Simulation summary

r2SCAN+rVV10 gives a neutral Na vacancy defect (VNa) (site 1 of 2) in Na2CdPbO4 [P2/m, No. 10] (32-atom supercell) a cell spin magnetic moment of 1 μ_B and a highest spin moment of any atom of 0.145 μ_B. r2SCAN+rVV10 predicts that a neutral Cl vacancy in Ba4As2ClI [P2/m] (32-atom cell) has a cell spin magnetic moment of 1 μ_B and a highest spin moment of any atom of 0.019 μ_B. r2SCAN+D3(BJ) gives Se-site P (PSe) (site 3 of 8) in ordered Hg0.125Zn0.875Se [Pm, No. 6] (1 in every 16 substituted) (remark: doubtful) a cell spin magnetic moment of 0.410 μ_B and a highest spin moment of any atom of 0.091 μ_B. r2SCAN+rVV10 predicts that a neutral Se vacancy defect (VSe) in Ca2Mn2O2SSe [P1, No. 1] (32-atom supercell) has a cell spin magnetic moment of 0.000 μ_B and a highest spin moment of any atom of 4.040 μ_B. MS1 predicts that Si-site Li (LiSi) (site 3 of 5) in 15R-SiC (1 in every 35 substituted) has a cell spin magnetic moment of 3 μ_B and a highest spin moment of any atom of 0.290 μ_B. optB88-vdW gives a neutral Lu vacancy defect (VLu) in LuAlO3 [Imma, No. 74] (40-atom supercell) a cell spin magnetic moment of 3 μ_B and a highest spin moment of any atom of 0.536 μ_B. PBEsol predicts that a neutral Ga vacancy defect (VGa) (site 3 of 5) in InGa5AlSb7 [Cm, No. 8] (42-atom supercell) (remark: doubtful: the moment doesn't fit the electron count, so bands are partly filled on this k-mesh) has a cell spin magnetic moment of 0.676 μ_B and a highest spin moment of any atom of 0.071 μ_B. r2SCAN predicts that a neutral As vacancy defect (VAs) (site 3 of 4) in Ga2AlPAs2 [P3m1, No. 156] (48-atom supercell) (remark: doubtful: the moment doesn't fit the electron count, so bands are partly filled on this k-mesh) has a cell spin magnetic moment of 0.778 μ_B and a highest spin moment of any atom of 0.082 μ_B. mBEEF gives a neutral Na vacancy defect (VNa) in Na2CdBr4 [Cmmm, No. 65] (28-atom supercell) a cell spin magnetic moment of 0.999 μ_B and a highest spin moment of any atom of 0.078 μ_B. optPBE-vdW predicts that a neutral Mg-on-Ti antisite defect (MgTi) in Mg2TiO4 [Pbam, No. 55] (28-atom supercell) (remark: doubtful: the moment doesn't fit the electron count, so bands are partly filled on this k-mesh) has a cell spin magnetic moment of 1.557 μ_B and a highest spin moment of any atom of 0.175 μ_B. r2SCAN gives Pt-site Zn (ZnPt) (7-fold site) in Nb4Pt5Sn5 [P1, No. 1] (1 in every 10 substituted) a cell spin magnetic moment of 2 μ_B and a highest spin moment of any atom of 0.568 μ_B. LDA gives neutral interstitial Sn (Sn_i) in Sr2SnI6 [R-3m, No. 166] (36-atom supercell) (remark: doubtful) a cell spin magnetic moment of 0.145 μ_B and a highest spin moment of any atom of 0.075 μ_B. PBEsol predicts that Cd substituting for Tl in Tl2ZrF6 [P-3m1] (1 in 6) has a cell spin magnetic moment of 1 μ_B and a highest spin moment of any atom of 0.266 μ_B. PBEsol gives In-site Tl (TlIn) (site 2 of 2) in Gd3InO6 [R-3, No. 148] (1 in every 4 substituted) a cell spin magnetic moment of 84 μ_B and a highest spin moment of any atom of 6.847 μ_B. HSEsol gives a neutral La interstitial in Ba3LaFe2O9 [P-3m1] (30-atom cell) a cell spin magnetic moment of 13 μ_B and a highest spin moment of any atom of 4.074 μ_B. SCAN predicts that a neutral Al vacancy (next to 4 P) in GaAl5P3Sb3 [Pmm2] (24-atom cell) (remark: doubtful: the moment doesn't fit the electron count, so bands are partly filled on this k-mesh) has a cell spin magnetic moment of 2.111 μ_B and a highest spin moment of any atom of 0.276 μ_B. PBEsol gives P-site Mo (MoP) in Ag3PSe4 [P-43n, No. 218] (1 in every 4 substituted) (remark: doubtful: the moment doesn't fit the electron count, so bands are partly filled on this k-mesh) a cell spin magnetic moment of 0.769 μ_B and a highest spin moment of any atom of 0.342 μ_B. r2SCAN+rVV10 gives Fe-site Mn (MnFe) in LiFeSi2O6 pyroxene [C2/c, No. 15] (1 in every 4 substituted) (remark: not the ground state) a cell spin magnetic moment of 19 μ_B and a highest spin moment of any atom of 4.048 μ_B. r2SCAN predicts that a neutral F interstitial in ScF3 [R-3c] (32-atom cell) has a cell spin magnetic moment of 1 μ_B and a highest spin moment of any atom of 0.460 μ_B. r2SCAN gives Ta-site In (InTa) in 6H-Ba4Ta2O9 [P63/m, No. 176] (1 in every 4 substituted) a cell spin magnetic moment of 2 μ_B and a highest spin moment of any atom of 0.583 μ_B. r2SCAN+rVV10 predicts that a neutral Pt vacancy defect (VPt) (site 3 of 5) in MoCrPt14 [P4/mmm, No. 123] (32-atom supercell) (remark: doubtful) has a cell spin magnetic moment of 4.919 μ_B. r2SCAN predicts that F-site Se (SeF) in Cs2RbGaF6 [Fm-3m, No. 225] (1 in every 18 substituted) has a cell spin magnetic moment of 1 μ_B and a highest spin moment of any atom of 0.614 μ_B. PBEsol+SOC predicts that Ge substituting for B in H4CuBO4Cl [P4/n] (1 in 4) has a cell spin magnetic moment of 2.994 μ_B, a highest spin moment of any atom of 0.536 μ_B and a largest magnitude of the atomic orbital moment μL of 0.116 μ_B. BEEF-vdW predicts that neutral interstitial Y (Y_i) in Mg3Y2Si3N8 [Pm, No. 6] (32-atom supercell) (remark: doubtful) has a cell spin magnetic moment of 0.000 μ_B and a highest spin moment of any atom of 0.000 μ_B.